With DFT-r2SCAN, we obtain for an SnS-type monolayer of SnS (at +1% biaxial strain, in a form with the polar displacement turned along the zigzag axis, on the polar form's lattice) (remark: not checked against measurements) a total energy minus that of the polar form of 242.19 meV per 4-atom cell. With HSE06 on r2SCAN+rVV10 geometries, we obtain for an SnS-type monolayer of GeSe (at +4% strain along the zigzag axis with the other axis held, in a form with no polar shift, on the polar form's lattice) (remark: not checked against measurements) a total energy minus that of the polar form of 495.89 meV per 4-atom cell. With r2SCAN+rVV10, we obtain for monolayer SnTe in the SnS structure (at +2% strain along the armchair axis with the other axis held, in a form with the cell's two metals shifted opposite ways, on the polar form's lattice) (remark: not checked against measurements) a total energy minus that of the polar form of 38.90 meV per 4-atom cell. Calculations on monolayer SnSe in the SnS structure (at +4% biaxial strain, in a form with the cell's two metals shifted opposite ways, on the polar form's lattice) with DFT-r2SCAN (remark: not checked against measurements) yield a total energy minus that of the polar form of 102.79 meV per 4-atom cell. With DFT-PBEsol, we obtain for monolayer GeS in the SnS structure (at +2% strain along the zigzag axis with the other axis held, in a form with the polar displacement turned along the zigzag axis, on the polar form's lattice) (remark: not checked against measurements) a total energy minus that of the polar form of 78.49 meV per 4-atom cell.